{"formula": "single layer of SnS-type SnSiSeTe with Si and Te in the upper sublayer and Sn and Se in the lower sublayer", "case": "coherent reversal path at constant lattice, transition-state structure", "xc": "r²SCAN+rVV10", "remark": "not checked against measurements", "Sn-Te distance for Sn with 5 neighbors [Å]": 2.86, "min. Sn-Se bond length (Sn CN 5) [Å]": 2.89, "max d(Sn-Se) for CN(Sn) = 5 [Å]": 3.19, "Si-Se distance for Si with 5 neighbors [Å]": 2.40, "min. Si-Te bond length (Si CN 5) [Å]": 2.86, "max d(Si-Te) for CN(Si) = 5 [Å]": 3.25}